First-principles data

- ZrO2 (polar orthorhombic, Pca2_1) co-doped with La on 6.25% and Gd on 6.25% of cation sites, with charge-compensating vacancies on 3.12% of the O sublattice, fully relaxed Zr28La2Gd2O62 supercell, one special quasi-random structure: DFT (PBEsol) (remark: the polar phase is strongly distorted; linear only in small fields) orientationally averaged static dielectric constant, clamped cell 32.3, static k value along the long a-axis at fixed strain 24.1, constant-strain static dielectric constant, b-axis component 30.1, static dielectric constant along the polar c axis at fixed strain 42.7
- Sn(SH)⁺ + SH⁻ channel in the electron-impact ion-pair dissociation of gas-phase Sn(SH)2: ωB97M-V//ωB97X-D3(BJ) (remark: not checked against measurements) thermochemical onset at 0 K 7.82 eV
- c-silicon, germanium in an interstitial position (Ge_{i}), spin-polarized, total moment 0 μB at charge state +2 and 1 μB at charge state +1: HISS (remark: one charge is never the lowest (negative U); from an extrapolated curve; such barriers missed their lab check, and real ones can be far lower) classical e⁻ capture barrier (CCD curve crossing, q_initial = +2) 0.14 eV, Marcus barrier for electron capture in charge state +2 0.03 eV, Marcus hole-capture barrier, q = +1 0.57 eV
- α-cristobalite SiO2(101) surface with 4.9 single silanol groups per nm², C atom (bonded to 3 H and C; 2.3 Å above the adsorbate-free surface's top heavy atom) of intact adsorbed InEt3, at a coverage of 0.61/nm²: HSE06 ΔSCF on r2SCAN+rVV10 geometries (remark: its lab check passed, but had no case like this) C 1s core ionization energy (relative to the vacuum level of the surface with no adsorbate, calibrated using one experimental peak) 289.99 eV